formula & symmetry & system & functional & remark & result \\
\hline
hydroxylated bixbyite Y2O3(111) substrate with 3.1 × 10¹⁴ bridging OH groups/cm² & - & C atom (in C2H5O; bonded to 2 H, O and C) of reacted EtOH (split into C2H5O (on Y) and H (on O)), adsorbed at an areal density of 0.52/nm² & r²SCAN on r²SCAN+rVV10 geometries & other products may be lower & C Bader charge (ground state) 0.69 e; final-state Bader charge of C, including the core-hole charge -0.47 e; adsorbate's uptake of Bader electrons in response to core ionisation (overstates the charge transfer) 0.14 \\
dissociation of adsorbed Pt(CH2CHCH2)2 into adsorbed Pt(CH2CHCH2)(CH2CCH2) and H on Pt(111) & - & - & harmonic transition-state theory on r²SCAN+rVV10//rev-vdW-DF2 & the same calculation in rev-vdW-DF2 missed its lab check on barriers & log10(kf/s⁻¹) at 200 °C 7.4; log10(kf/s⁻¹) at 300 °C 8.5; log10(kf/s⁻¹) at 400 °C 9.3; log10 of the reverse rate constant in s⁻¹ at 300 °C, per site at unit coverages 5.9; reactive sticking coefficient at 300 °C (log10) 0.0 \\
clean palladium (111) surface & - & ordered monolayer of the amine C6H7N (R-NH2 → RNH2*, R = phenyl), 3.81 molecules/nm², 2 per cell & BEEF-vdW on rev-vdW-DF2 geometries & this kind of calculation missed its lab check; r2SCAN+rVV10's magnetism here may be an artefact; such changes were mostly too negative & overlayer-induced change in work function ΔW -2.03 eV \\
bare, distorted (100) surface of cubic TaN & - & surface Ta atom (bonded to 4 N, and to P of the adsorbate; 0.7 Å below the adsorbate-free surface's top heavy atom; one of 2 alike) beside reacted PCl3 (split into P (on N and Ta) and 3 × Cl (on Ta)), adsorbed at an areal density of 0.65/nm² & PBEsol ΔSCF on r²SCAN+rVV10 geometries & its lab check passed, but had no case like this; the thin slab distorts; the surface is metastable, as it has a lower form; the slab is probably too thin, so it may be 0.4 eV off; other products may be lower & EB(Ta 4f7/2) − EB(substrate Ta 4f7/2) -0.59 eV \\
ordered AlSb0.5As0.5 & P-4m2, tetragonal & Cr_Al, ordered structure, atoms exchanged with the bulk elements & rev-vdW-DF2 with HSE06 band edges & not checked against measurements & energy of defect formation with the Fermi level at the gap centre 1.91 eV; thermodynamically stable charge state at EF = E_VBM + Eg/2 0.00 e \\
alpha-cristobalite SiO2 (101) surface carrying 4.9 × 10¹⁴ single silanols/cm² & - & band of the antisymmetric Ge-O stretch of OH bonded to Ge (one mode per cell) at the reacting site before the step Ge-O-H* + HfCl4 → Ge-O-HfCl3* + HCl (earlier: GeCl4 binds at O-H and loses Cl as HCl, then H2O replaces the grafted group's Cl with OH, releasing HCl (three times)), supercell cross-section 1.6 nm² & GGA-PBEsol & - & mean bond length ⟨r⟩ of the stretching bonds 1.750 Å \\
baddeleyite-type HfO2 & - & Br_O, Wyckoff position 4e, coordinated by 3 Hf and 1 O at an average distance of 2.19 Å & r²SCAN & - & r_min(Br–O), charge state q = +3 2.04 Å; off-centre displacement of the Br atom at charge +3 1.49 Å \\
Ni3Si & Pm-3m, cubic & one excess Mo atom, on a Ni site, having kicked out the Ni atom & r²SCAN & - & Mo Bader charge 0.74 e; μ(Mo) 0.14 Bohr magnetons; V_rel 25.4 Å^3; shortest Mo-Ni interatomic distance 2.51 Å; shortest Mo-Si interatomic distance 2.61 Å \\
CH3CH2OH* dissociation to CH3CHOH* and H* on the Mo(110) surface with 2.3 preadsorbed EtCp ligands per nm² & - & cell cross-section 1.75 nm^2 & RPBE//rev-vdW-DF2 & the reactant is unbound in this method, so this means little & barrier height from the adsorbed reactant to the transition state 1.57 eV \\
zinc-blende AlSb & - & Cd_Al & HSE & a further charge may be stable; not checked against measurements & upper limit of the stable charge-state range 0.00 e; lower limit of the stable charge states -1 e \\
C vacancy near the SiO2/4H-SiC(11-20) interface & - & 5.3 Å past interface 1 into 4H-SiC, position bonded to 4 silicon atoms & HSE & one site in one model & integrated spin density in charge state 0 0.00 Bohr magnetons; closest Si–Si distance across the vacancy at charge 0 2.71 Å \\
zinc-blende InP & F-43m, cubic & Si_In-v_In complex, charge -1, spin 1/2, about C1 symmetry, nucleus: In with 4 P at 2.54 to 2.57 Å, 2.55 Å from the atom with the most spin & r²SCAN on HSE06 geometries & - & site spin magnetisation (Voronoi-cell integration) 0.003 electrons \\
In2O3 with an amorphous structure & - & O atom (neighbours In at 2.10 Å (which has 6 O), In at 2.15 Å (6 O), In at 2.18 Å (5 O), In at 2.45 Å (6 O); 2.57 Å from the defect) at interstitial H (charge -1; as H on metal; nearest metals In at 1.9 Å, In at 2.0 Å, In at 2.8 Å, In at 3.3 Å and In at 3.6 Å) & HSE06 ΔSCF on r²SCAN geometries & not checked against measurements; a learned potential made the glass; usually not the lowest form at this charge; without the cell's charged background, about 0.2 eV higher per unit of positive charge & oxygen 1s core-level binding energy minus its mean value in the film without defects -0.74 eV \\
Hf(CH2)* dissociation to Hf* + CH2* on the Si-terminated (210) surface of HfSi, axes ordered b < c < a & - & - & optB88-vdW//rev-vdW-DF2 & the same calculation in rev-vdW-DF2 missed its lab check & barrier height from the adsorbed reactant to the transition state 0.94 eV \\
Ru(0001) with 1 ML of H in fcc sites & - & Si atom (in a molecule with no bond to the surface; bonded to 2 N and 2 C) of intact adsorbed SiMe2(NMe2)2, adsorbed at an areal density of 0.99/nm² & r²SCAN on r²SCAN+rVV10 geometries & at best metastable, as a reacted form is lower & Si Bader charge (ground state) 2.93 e \\
Si(111), with one OH on each top Si atom & - & ordered monolayer of the silanetriol C8H20O3Si (O-H* + R-Si(OH)3 → O-Si(OH)2R* + H2O, R = octyl) & rev-vdW-DF2 & not checked against measurements; the silanes aren't cross-linked; a small difference, which magnifies errors & energy change per molecule added on taking the packing density from 3.13 to 3.91 per nm² (negative if energy is released) -0.7 eV \\
NbC & Fm-3m, cubic & vacancy-mediated migration of iridium, substituting for C, as a complex with a vacant C site & optB86b-vdW on r²SCAN geometries & not checked against measurements; activation energies built on it missed their lab check & migration barrier in all three dimensions 2.71 eV; energy of the highest solute–vacancy exchange transition state above the lowest-energy solute–vacancy pair 1.88 eV \\
amorphous In-Zn oxide (In:Zn = 5:1) & - & O atom (of a hydroxyl; neighbours Zn at 1.98 Å (which has 4 O), Zn at 2.12 Å (5 O), In at 2.21 Å (6 O); H at 1.026 Å; 1.03 Å from the defect) at interstitial H (charge +1; as a hydroxyl; nearest metals Zn at 2.5 Å, Zn at 2.5 Å, In at 2.7 Å, In at 2.7 Å and In at 2.8 Å), 1 eV broadening, energy scale calibrated to ZnO's measured peak & r²SCAN with a full core hole & such values missed their lab check; a learned potential made the glass & oxygen K-edge photoabsorption onset (defined by σ reaching 0.25 Mb) 533.39 eV; center of gravity of the O K-edge absorption from 528 to 548 eV 539.56 eV; 1st peak energy in O K-XANES (of 2 peaks) 536.7 eV; O K-edge photoabsorption peak location (no. 2 of 2) 540.3 eV \\
Mo2N & I41/amd, tetragonal & freestanding 0.21-nm-thick (100)-oriented thin film, 1 monolayer, 300 K, transport along [010] & PBEsol on rescaled r²SCAN geometries & not checked against measurements & ballistic conductance per unit width G/W 4.40 G₀/nm; ballistic conductance per unit cross-sectional area 1.61 ×10¹⁵ S/m²; bulk-normalized ballistic conductance per area 1.69; bulk-normalized conductivity (CRTA, same τ as bulk) 2.13; fraction of the ballistic conductance carried by the more conductive spin channel 50 % \\
monoclinic ZrO2 & - & C_O-La_Zr complex, most stable configuration of each charge state & r²SCAN & not checked against measurements & relaxation volume of the defect with charge 0 18.8 Å^3 \\
Si3N4/GaN system (polar GaN orientations) & - & N atom (bonded to 3 Ga at 1.84 to 1.86 Å; 2.6 Å from the defect's centre; 0.9 Å into the GaN from the interface at the N face (000-1) of GaN) at interstitial H (charge -1; 1.0 Å into the amorphous Si3N4 from the interface at the N face (000-1) of GaN) in a stack & PBEsol ΔSCF on HSE06 geometries & atoms' shifts narrowly missed their lab check; one small model of the interface & ΔBE (N 1s, same atom, with defect minus without) -0.34 eV; initial-state term of ΔEB(N 1s) relative to the same atom in the defect-free model -0.35 eV; final-state component of the N 1s CLS vs. the same atom in the defect-free cell 0.01 eV \\
β-Si3N4 & - & Rh_Si, defects of charge +1 at 1×10²⁰ cm⁻³, no scattering by free electrons or holes, mean over crystal directions & HSE06 (partly with r²SCAN force constants) + T-matrix and Boltzmann transport & the same calculation in r2SCAN missed its lab check on dopants that give free carriers; may not be converged in the phonon mesh; this method makes the pure crystal's conductivity far too high & phonon thermal conductivity at room temperature with the defect's mass mismatch but unchanged force constants 94.4 W/(m K) \\
third transition state in the aqueous cleavage of the Zr-O bond of Zr(OH)3-OSi(OH)3 (a cluster model of a silicate of Zr) by HF with H3O⁺ & - & 3 further explicit waters, etchant at 1 mol/L, its parts already together, a path on which the metal first binds the new group; at this point: Zr-O breaks & B3LYP-D4/C-PCM & - & Zr–O distance to the leaving group 2.997 Å; imaginary frequency (absolute value) 83 cm-1 \\
rhombohedral BaTiO3 & - & N_i & r²SCAN with HSE06 band edges & a lower state may be missing; a further charge may be stable & upper limit of the stable charge-state range 5 e; lower limit of the stable charge states -1 e \\
a-InGaZnO (In:Ga:Zn = 1:1:2) & - & Ga atom (bonded to 4 O; 3.63 Å from the defect) at interstitial H (charge -1; as H on metal; nearest metals Zn at 1.7 Å, In at 2.0 Å, In at 2.8 Å, Zn at 3.1 Å and Ga at 3.4 Å) & r²SCAN & not checked against measurements; a learned potential made the glass; usually not the lowest form at this charge; without the cell's charged background, about 0.2 eV higher per unit of positive charge; with the core hole its sign may differ & initial-state Ga 1s core-level binding energy shift relative to the Ga average in the defect-free film -0.18 eV; initial-state contribution to the Ga 1s binding energy shift, referenced to the same atom with no defect present -0.12 eV \\
h-BN & - & B_N-B_N complex, at the measured lattice, charge -2, atom: B with 4 B at 1.58 to 1.90 Å, part of the defect & HSE06 ΔSCF on r²SCAN geometries & such values missed their lab check, which had only other elements & EB(B 1s) − EB(B 1s, perfect crystal) -7.10 eV \\
Rh(hfac)(CO)2* → Rh(CF3C(O)CC(CF3)O)(CO)2* + H* on Rh(111) with 10.2 Si atoms nm⁻² preadsorbed & - & 1.57 nm² cell, hfac: hexafluoroacetylacetonate & optB88-vdW//rev-vdW-DF2 & the same calculation in rev-vdW-DF2 missed its lab check on clean surfaces' barriers; the barrier may be too high, as the path starts above the reactants' lowest state; the surface itself rearranges; it binds differently on the clean surface & ΔEa,app (covered − clean), with gas-phase reference states -0.37 eV \\
GaP (F-43m) with Zn replacing 1.56% of the Ga atoms (3.9×10²⁰ cm⁻³) & - & periodic dopants in charge state q = 0, undoped lattice parameters from r2SCAN, w/o SOC & r²SCAN & not checked against measurements & εv − εF 0.134 eV; εc − εF 1.959 eV \\
InSb (F-43m) with Be replacing 3.12% of the In atoms (4.5×10²⁰ cm⁻³) & - & periodically repeated neutral impurity, at the pure host's r2SCAN+rVV10 lattice constants, SOC not included & LAK on r²SCAN geometries & not checked against measurements & εv − εF for the undoped host with a jellium background at matched hole concentration 0.198 eV \\
gaseous AsH(NEt2)2 & - & name: bis(diethylamino)arsine & binary-encounter-Bethe (BEB) theory on Hartree-Fock orbitals with an ωB97M-V threshold & not checked against measurements & electron ionization (EI) cross-section peak energy 74 eV \\
rutile SnO2 & - & Nb_Sn-Zn_Sn complex, charge +1, spin 1, about C1 symmetry, nucleus: Zn with 4 O at 1.93 to 2.22 Å, part of the defect, 2.32 Å from the atom with the most spin & PBEsol on HSE06 geometries & not a gapped ground state in this method; the isotropic part lacks core polarization & ⁶⁷Zn isotropic hyperfine interaction A_iso -8.16 MHz; ⁶⁷Zn anisotropic hyperfine constant b (A∥ = a + 2b) 0.87 MHz \\
free-standing (111) slab of polar orthorhombic (Pca21) Hf0.5Zr0.5O2 with 6 cation layers & - & polar axis c, Hf and Zr in alternate planes, with 1 × (OH⁻ added on the positive face and H⁺ added on the negative face), doped with 2 Y for Hf and 1 O vacancy per 45 Å² cell, dopants in the outermost cation layer at the polarization's positive face & r²SCAN on r²SCAN+rVV10 geometries & not checked against measurements; includes a lasting rearrangement of the host; sensitive to the arrangement of H & change in vacuum-level offset upon doping (positive-polarization face minus negative-polarization face) -0.91 eV \\